Relaxed structures from a DFT study of the aqueous cleavage of the Si-N bond of Si(OH)3-NHSi(CH3)3 (a cluster model of SiCN) by water (helped by H3PO4); 3 further explicit waters

They can include metastable forms and fragments. Learned potentials proposed many of the starting structures.

The reactants' complex (3 C, 24 H, 1 N, 11 O, 1 P and 2 Si atoms, singlet), relaxed in B3LYP-D4 in a continuum of water:
42
pbc="F F F"
C 0.188 -2.924 0.216
Si 1.597 -1.753 -0.081
C 1.581 -1.03 -1.787
C 3.244 -2.445 0.418
N 1.227 -0.349 1.083
Si 2.375 1.011 1.452
O 2.848 1.609 0.029
O 3.647 0.432 2.279
O 1.599 2.001 2.456
O -3.599 -1.166 0.499
O -2.663 2.869 0.306
P -1.685 1.872 1.06
O -0.867 1.095 0.034
O -2.594 0.851 1.872
O -0.892 2.671 2.053
O -2.244 -0.368 -1.733
O 0.884 2.419 -1.549
O -3.834 1.865 -1.833
H 0.179 -3.281 1.258
H 0.28 -3.8 -0.446
H -0.776 -2.435 0.005
H 1.707 -1.844 -2.52
H 2.396 -0.306 -1.933
H 0.623 -0.529 -1.995
H 3.441 -3.36 -0.164
H 3.26 -2.709 1.487
H 4.065 -1.737 0.217
H 0.921 -0.758 1.978
H 2.159 1.965 -0.609
H 4.379 0.003 1.811
H 0.641 2.277 2.298
H -4.555 -1.083 0.362
H -3.194 -1.037 -0.392
H -3.138 2.483 -0.497
H 0.357 0.119 0.702
H -3 0.097 1.338
H -1.612 0.125 -1.146
H -1.708 -0.843 -2.385
H 0.719 3.372 -1.482
H 0.152 1.992 -1.033
H -4.757 1.613 -1.673
H -3.35 1.015 -1.957

The products' complex (3 C, 24 H, 1 N, 11 O, 1 P and 2 Si atoms, singlet), relaxed in B3LYP-D4 in a continuum of water:
42
pbc="F F F"
C -1.513 -0.862 2.543
Si -0.408 -1.969 1.549
C 0.458 -3.263 2.557
C -1.19 -2.629 0.005
N 0.952 -0.864 0.95
Si 2.193 -1.209 -2.543
O 2.332 0.394 -2.267
O 3.305 -1.652 -3.661
O 0.685 -1.623 -2.972
O 0.507 3.128 1.007
O -1.259 0.112 -2.615
P -1.082 1.201 -1.6
O -1.216 2.593 -2.358
O 0.228 1.183 -0.821
O -2.299 1.119 -0.581
O -2.136 2.703 1.532
O 2.548 -2.097 -1.195
O -0.517 4.729 -0.966
H -2.344 -1.447 2.971
H -0.962 -0.393 3.374
H -1.94 -0.069 1.912
H 1.186 -3.819 1.944
H -0.276 -3.984 2.953
H 0.989 -2.813 3.41
H -1.58 -1.813 -0.623
H -2.029 -3.292 0.269
H -0.466 -3.209 -0.588
H 1.629 -1.381 0.359
H 1.598 0.796 -1.727
H 3.304 -1.204 -4.52
H -0.094 4.32 -0.174
H 1.341 3.135 1.5
H 0.545 2.366 0.372
H 0.605 -0.076 0.35
H 1.485 -0.442 1.719
H -0.062 -0.968 -2.839
H -2.24 1.72 0.227
H -2.319 2.202 2.341
H 3.472 -2.13 -0.903
H -0.973 3.41 -1.821
H -1.288 5.208 -0.625
H -1.168 2.891 1.554

An intermediate (3 C, 24 H, 1 N, 11 O, 1 P and 2 Si atoms, singlet), relaxed in B3LYP-D4 in a continuum of water:
42
pbc="F F F"
C 3.386 0.981 2.647
Si 2.004 -0.067 1.968
C 2.643 -1.322 0.755
C 0.981 -0.802 3.332
N 0.973 1.116 1.003
Si -0.889 0.794 0.639
O -2.766 0.477 0.368
O -1.242 1.385 2.141
O -0.924 1.825 -0.671
O 0.516 -0.947 -2.216
O -3.342 -0.577 -1.843
P -2.933 0.056 -3.169
O -2.439 1.547 -2.864
O -3.957 0.108 -4.249
O -1.662 -0.721 -3.746
O -2.373 -2.641 -0.422
O -0.579 -0.787 0.311
O 1.479 1.622 -1.935
H 4.08 0.358 3.236
H 3.961 1.456 1.835
H 2.997 1.774 3.306
H 3.417 -1.939 1.241
H 1.846 -1.987 0.395
H 3.103 -0.826 -0.115
H 0.139 -1.393 2.943
H 1.622 -1.469 3.933
H 0.584 -0.021 4
H 1.019 2.031 1.466
H -3.354 1.24 0.5
H -2.148 1.299 2.468
H -0.063 1.958 -1.138
H 0.236 -1.009 -1.272
H -0.876 -0.815 -3.135
H -3.033 0.061 -0.549
H -1.908 1.651 -2.024
H 1.462 1.271 0.109
H -2.771 -2.036 -1.095
H -1.897 -3.316 -0.929
H -1.29 -1.46 0.135
H 1.06 -1.73 -2.388
H 1.662 2.144 -2.73
H 1.272 0.71 -2.243

An intermediate (3 C, 24 H, 1 N, 11 O, 1 P and 2 Si atoms, singlet), relaxed in B3LYP-D4 in a continuum of water:
42
pbc="F F F"
C 3.363 1.112 2.59
Si 1.961 0.05 1.969
C 2.602 -1.328 0.896
C 0.91 -0.545 3.382
N 0.985 1.158 0.886
Si -0.944 0.866 0.539
O -2.677 0.579 0.287
O -1.178 1.637 2.003
O -0.842 1.798 -0.864
O 0.493 -1.096 -2.114
O -3.38 -0.625 -1.789
P -2.882 -0.066 -3.171
O -2.379 1.403 -2.905
O -3.918 -0.105 -4.226
O -1.648 -0.943 -3.615
O -2.434 -2.704 -0.159
O -0.586 -0.749 0.353
O 1.585 1.446 -2.097
H 4.022 0.526 3.252
H 3.973 1.495 1.755
H 2.985 1.974 3.164
H 3.082 -0.925 -0.011
H 3.361 -1.903 1.452
H 1.802 -2.016 0.589
H 1.528 -1.181 4.038
H 0.534 0.297 3.983
H 0.053 -1.139 3.035
H 1.055 2.113 1.254
H -3.245 1.359 0.372
H -2.091 1.643 2.323
H 0.041 1.878 -1.296
H 0.203 -1.07 -1.166
H -0.846 -0.996 -3.002
H -3.103 -0.098 -0.92
H -1.791 1.557 -2.086
H 1.484 1.204 -0.011
H -2.841 -2.231 -0.912
H -1.957 -3.449 -0.556
H -1.318 -1.405 0.254
H 0.997 -1.916 -2.224
H 1.716 1.882 -2.953
H 1.326 0.518 -2.3
